DFT results

CuBe2GaSe4 in #121, (102) facet
functional: r2SCAN
VBM depth below vacuum: 5.21 eV

CaCu2SiS4 in I-42m, (001) surface
functional: r2SCAN
VBM depth below vacuum: 5.46 eV

MgIn2S4 in I-42m, (103) surface
functional: r2SCAN
VBM depth below vacuum: 6.84 eV

orthorhombic lanthanum scandium oxide in #62, (100) facet
functional: r2SCAN
VBM depth below vacuum: 5.81 eV

YAgHfSe4 in #91, (110) facet
functional: r2SCAN
VBM depth below vacuum: 5.68 eV

Be2GeO4 in #122, (110) facet
functional: r2SCAN
VBM depth below vacuum: 8.84 eV

Y2Te3 in R-3m, (0001) surface
functional: r2SCAN
VBM depth below vacuum: 6.20 eV

Zn8I2O15 in #162, (0001) facet
functional: r2SCAN
VBM depth below vacuum: 7.63 eV

MgHgTe2 in #166, (01-12) facet
functional: r²SCAN+rVV10
VBM depth below vacuum: 5.38 eV

SnGe19Si12 in I-43m, (100) surface
functional: r2SCAN
VBM depth below vacuum: 4.92 eV

La2MgO2Se2 in #137, (104) facet
functional: r²SCAN+rVV10
VBM depth below vacuum: 4.26 eV

LuSnF7 in #14, (10-1) facet
functional: r2SCAN
VBM depth below vacuum: 8.59 eV

CuNiF6 in #148, (01-12) facet
functional: r²SCAN+U+rVV10
VBM depth below vacuum: 9.80 eV

Ca4SnSe2S3 in #63, (010) facet
functional: r2SCAN
VBM depth below vacuum: 3.93 eV

BaZrO2Te in #99, (110) facet
functional: r2SCAN
VBM depth below vacuum: 4.95 eV

Na4Nb2S11 in #5, (10-1) facet
functional: r2SCAN
VBM depth below vacuum: 5.59 eV

Cs2CdSe2 in Ibam, (010) surface
functional: r²SCAN+rVV10
VBM depth below vacuum: 3.66 eV

Dy2O3 in R-3c, (01-12) surface
functional: r2SCAN
remark: 4f levels left out
VBM depth below vacuum: 4.76 eV

Be2NiAl2GeO8 in #11, (10-1) facet
functional: r²SCAN+U
VBM depth below vacuum: 5.88 eV

zirconium orthogermanate (ZrGeO4) in #141, (100) facet
functional: r2SCAN
VBM depth below vacuum: 7.57 eV

K2TlIn3O6 in #12, (001) facet
functional: r2SCAN
VBM depth below vacuum: 2.85 eV

Sb2AsS2 in C2/m, (20-1) surface
functional: r²SCAN+D4
VBM depth below vacuum: 4.51 eV

Ba2Cu2HfTe5 in #12, (10-1) facet
functional: r2SCAN
VBM depth below vacuum: 4.76 eV

RbNa2BiTe3 in #198, (100) facet
functional: r²SCAN+rVV10
VBM depth below vacuum: 4.79 eV

monoclinic WO2 in P21/c, (100) surface
functional: r²SCAN+U
VBM depth below vacuum: 4.68 eV

SrCa2O3 in #12, (131) facet
functional: r2SCAN
VBM depth below vacuum: 4.00 eV

Cd3Hf5O13 in #148, (40-41) facet
functional: r2SCAN
VBM depth below vacuum: 6.29 eV

stannite Cu2HgSiTe4 in #121, (001) facet
functional: r²SCAN+rVV10
VBM depth below vacuum: 4.77 eV

Be2GaGeSiN5 in #20, (101) facet
functional: r2SCAN
VBM depth below vacuum: 5.97 eV

Sr4AcAsSe4 in #139, (001) facet
functional: r²SCAN+rVV10
VBM depth below vacuum: 3.45 eV

Mg5In4Ga4Se17 in #82, (100) facet
functional: r²SCAN+rVV10
VBM depth below vacuum: 6.19 eV

Tl2Pd3Se4 in Fmmm, (001) surface
functional: r²SCAN+rVV10
VBM depth below vacuum: 4.80 eV